Crystal & Space group & System & Functional & Result \\
\hline
MnTe & P-3m1 & Zn substituting for Mn, under -3% of biaxial strain in the (0001) plane, 1 in 18 & PBE & substitution energy E$_{sub}$ 0.27 eV \\
SnGe$_4$SeTe$_4$(11$\bar{2}$0) surface & R3m & 4.2 Å thick layer & r2SCAN & calculated band gap 1.01 eV \\